Simulation summary

C3H5NS2 in P-1 was studied in r²SCAN+rVV10, where its nitrogen electric field gradient (Vzz) equals -6.80 ×10²¹ V/m², its EFG asymmetry (N) equals 0.40, its magnitude of the N quadrupole coupling constant equals 3.36 MHz and its frequency of the uppermost N NQR line equals 2.86 MHz.